Computed values

A neutral Sn-on-Ti antisite in TiV2Sn (P42/mmc) (32-atom cell) was studied in r2SCAN+D3(BJ)+SOC, where its electronic DOS in a window of about ±0.4 eV centered on the Fermi energy equals 1.110 states/eV per atom.

A (0 1 0) slab of barium metavanadate (BaV2O6) (C2/m, #12) (7.5 Å film) was studied in DFT (PBEsol), where its average nearest-neighbor distance equals 1.785 angstrom, its slab thickness between the outermost nuclei equals 6.077 angstrom and its smallest interatomic separation equals 1.631 angstrom.

ordered Mg0.5Hg0.5Se0.25Te0.75 (Pm, #6) was studied in HSE06 hybrid DFT, where its cell volume per atom equals 33 Å^3/atom.

HfCu2In intermetallic (Fm-3m, #225) was studied in r2SCAN meta-GGA, where its electronic DOS in a window of about ±0.2 eV centered on the Fermi energy equals 0.302 states/eV per atom and its Fermi velocity averaged over the Fermi surface equals 7.796 10⁵ m/s.

Al2PbBr6 (R3) was studied in rev-vdW-DF2, where its bulk modulus B equals 10 GPa.

Within r2SCAN+rVV10, In substituting for Al (site 1 of 3) in Al3B3P4As2 (Cm) (1 in 6) is found to have a calculated widest DOS gap near the Fermi level E_F of 0.471 eV and a calculated energy separation between the highest filled and lowest empty states of 0.471 eV.

Within mBJ, a Sn-for-Fe substitution in rubidium lithium iron fluoride (Rb2LiFeF6) (Fm-3m, #225) (1 in 4) is found to have a calculated widest DOS gap near the Fermi level E_F of 3.356 eV and a calculated energy separation between the highest filled and lowest empty states of 0.000 eV.

Within DFT (PBEsol), a Ru-for-vanadium substitution in kagome-staircase nickel orthovanadate (1 in 4) (remark: doubtful) is found to have a total spin magnetic moment of the cell of 9.017 Bohr magnetons and a maximum spin magnetic moment on a single atom of 1.425 Bohr magnetons.